## the aqueous cleavage of the Si-Ge bond of SiH2(GeH3)-GeH3 (a cluster model of SiGe) by NH2O⁻, 3 further explicit waters, etchant at 1 mol/L, associative path
ωB97M-V/C-PCM//B3LYP-D4 results
remark: this method missed its lab check; ωB97M-V's barriers for Ge and SiGe are far above those from measured etch rates
overall free-energy barrier ΔG‡ (25 °C, largest climb from the reactants or any earlier minimum): 53.3 kJ mol⁻¹
lg(k/s⁻¹) per bond from Eyring theory at 25 °C and c(etchant) = 1 mol/L: 3.4

## bare GaAs(110) surface, Ga atom (in C2H6Ga; bonded to 2 C, and to As of the surface) of reacted GaMe3 (split into C2H6Ga (on As) and CH3 (on Ga)), at a coverage of 0.74/nm²
HSE06 ΔSCF on r2SCAN+rVV10 geometries results
remark: its lab check passed, but had no case like this; its calibration, in a metal, may not carry over; other products may be lower
Ga 2p3/2 XPS peak position on a binding-energy scale zeroed at the adsorbate-free surface's vacuum level and calibrated with one measured line: 1122.42 eV

## wurtzite AlN (P63mc), Au on Al's site, charge +1, 3 unpaired electrons, no free-carrier scattering, 1e20 defects/cm³, averaged over directions
PBEsol (partly with r2SCAN force constants) + T-matrix and Boltzmann transport results
remark: the same calculation in r2SCAN missed its lab check on dopants that give free carriers; leaves out scattering by the defect's spin or reorientation; from a small supercell, whose images affect the defect strongly
LTC at 300 K with the defect modelled solely by its mass difference ΔM: 111 W/mK

## elementary step RuCl2(CO)* + * → RuCl2* + CO* on Ru(0001)
harmonic transition-state theory on r2SCAN+rVV10//rev-vdW-DF2 results
remark: the same calculation in rev-vdW-DF2 missed its lab check on barriers
200 °C forward rate constant, log10(k/s⁻¹): 11.4
300 °C forward rate constant, log10(k/s⁻¹): 11.7
400 °C forward rate constant, log10(k/s⁻¹): 11.9
common logarithm of the rate constant of the back reaction in s⁻¹ per site, at 300 °C and unit coverages: 7.6

## monoclinic HfO2, vacancy on the O sublattice paired with a Nb-on-Hf substitution (V_O–Nb_Hf), at the O site with 4 Hf neighbors (average distance 2.20 Å), spin moment 1 μB in the -2 charge state and 2 μB in the -3 charge state, with the -3 charge state in a metastable structure
DD-r2SCAN results
remark: from an extrapolated curve; such values missed their lab check
Franck–Condon relaxation energy in charge state -3 after a vertical transition from charge state -2: 0.79 eV
Huang–Rhys factor for lattice relaxation after the charge-state change -2 → -3, evaluated in charge state -3: 22

## low-density a-InGaZnO4 model with ρ = 4.75 g·cm⁻³, Zn atom (bonded to 4 O; 3.76 Å from the defect) at an O vacancy (charge 0; the missing O was bonded to 2 In and 1 Ga; nearest metals Ga at 1.4 Å, In at 1.7 Å, In at 2.3 Å, Ga at 3.3 Å and Zn at 3.8 Å)
r2SCAN results
remark: such values missed their lab check; a learned potential made the glass
electric quadrupole interaction constant C_Q(⁶⁷Zn): -26.8 MHz
asymmetry parameter of the nuclear quadrupole interaction: 0.61

## Lu-doped wurtzite AlN with Lu on 16.7% of cation sites, (0001) growth plane, -2% biaxial strain, one quasi-random Al40Lu8N48 simulation cell, free of domain walls
PBEsol results
remark: not checked against measurements
piezoelectric stress coefficient e33: 1.41 C/m2
piezoelectric stress coefficient e31: -0.76 C/m2
piezoelectric stress coefficient e15: -0.49 C/m2
piezoelectric stress constant e31,f of a clamped thin film: -1.32 C/m2

## the gas-phase reaction Ta(NMe2)4 → Ta(NMe2)3 + NMe2
a collision-limit estimate on ωB97M(2)//PBE0-D3(BJ) results
remark: not checked against measurements
maximum possible log10 k∞ at 200 °C, k∞ in s⁻¹: -19.0
maximum possible log10 k∞ at 300 °C, k∞ in s⁻¹: -12.4
maximum possible log10 k∞ at 400 °C, k∞ in s⁻¹: -7.7

## gas-phase electron-impact dissociative ionization TiCl(NH2) + e⁻ → NH2⁺ + TiCl + 2e⁻
ωB97M-V//ωB97X-D3(BJ) results
remark: not checked against measurements
0 K thermochemical threshold energy: 15.13 eV

## OH-terminated α-quartz SiO2(0001) (9.7 geminal silanols/nm²), etch step (*O)2SiF2 + HF(g) + HF(g) → (*O)SiF3 + *OH + HF(g) (HF breaking the Si-O back bond, with a second HF as the proton's relay), periodic surface cell, 1.44 nm² in area
r2SCAN+rVV10 results
remark: the saddle covers only a later part of the step
Si-F separation at the saddle point (bond formed in the reaction): 1.69 Å
F-H separation at the saddle point (bond formed in the reaction): 0.94 Å
O-H separation at the saddle point (bond formed in the reaction): 1.02 Å
F-H interatomic distance at the saddle point, shorter of two bonds the reaction breaks: 1.63 Å
F-H distance at the transition state, a bond that the reaction breaks, longer of two: 2.87 Å
silicon-oxygen distance in the transition-state geometry, for the bond that breaks: 1.89 Å

## cyclo[CH(SiH)CHCHCHCH] adsorbed on Si-terminated ZrSi2(021) (axes c < a < b)
r2SCAN+rVV10//rev-vdW-DF2 results
remark: the same calculation in rev-vdW-DF2 missed its lab check
formation energy taking SiH4(g), CH4(g) and H2(g) as reference states: 5.32 eV

## TiSi2 (Fddd), antisite disorder, long-range order parameter 0.89, where 1 is ordered and 0 random
PBEsol results
calculated density: 4.12 g/cm3
volumetric strain with respect to the ideal crystal with an equal number of sites (error bar of at least 0.5 percentage points): 1.3 %